## amorphous InGaZnO4, Ga atom (bonded to 6 O at 1.90 to 2.15 Å), defect-free, quenched sample 4
r²SCAN results
remark: such values missed their lab check; a learned potential made the glass
quadrupole coupling C_Q of ⁷¹Ga: -6.5 MHz
field-gradient asymmetry η: 0.17

## gas-phase CO elimination from W(CO)4(N2)⁻ yielding W(CO)3(N2)⁻
ωB97M-V//ωB97X-D3(BJ) results
remark: not checked against measurements
dissociation energy at 0 K: 1.97 eV

## amorphous multicomponent oxide with In, Ga and Zn cations in a mole ratio of 10:1:1, O atom (bonded to 3 In and 1 Zn at 2.04 to 2.24 Å), defect-free, quenched sample 4
HSE06 on r²SCAN geometries results
remark: such values missed their lab check; a learned potential made the glass; the sign means little, as η is near 1
quadrupole coupling C_Q of ¹⁷O: 1.98 MHz

## Ir–Hg pair (neutral atoms, isolated), lowest electronic state found, head-on collision, by centre-of-mass energy
scalar-relativistic r²SCAN results
remark: not checked against measurements; lacks spin-orbit coupling, which matters here
distance of closest approach (at 1 eV): 2.154 Å
distance of closest approach (at 3 eV): 2.019 Å
distance of closest approach (at 10 eV): 1.803 Å
distance of closest approach (at 30 eV): 1.563 Å
distance of closest approach (at 100 eV): 1.284 Å

## *SiHBr2 → *SiHBr + *Br over Mo(111)
harmonic transition-state theory on rev-vdW-DF2 results
remark: this method missed its lab check on barriers; a reactant or product has no intact minimum; further bonds break past the saddle
log10 of the forward rate constant in s⁻¹ (200 °C): 11.5
log10 of the forward rate constant in s⁻¹ (300 °C): 11.8
log10 of the forward rate constant in s⁻¹ (400 °C): 11.9

## reaction GeCl3(OSiH3)(g) + e⁻ → GeCl2(OSiH3)⁻(g) + Cl(g)
B2GP-PLYP-D3(BJ)//ωB97X-D3(BJ) results
remark: not checked against measurements
thermochemical threshold energy at 0 K: 0.18 eV

## Si [Fd-3m], in compression along [100], other stresses relaxed
r²SCAN results
transverse strain (along [010], at 24% compressive strain): 9.2 %
transverse strain (along [010], at 26% compressive strain): 10.1 %

## trimethylchlorosilane (TMCS) adsorbed on clean Pt(111), coverage 0.94 per nm², intact
r²SCAN+rVV10 results
remark: this method missed its lab check; at best metastable, as a reacted form is lower in r2SCAN+rVV10
adsorption energy (negative if bound): -0.80 eV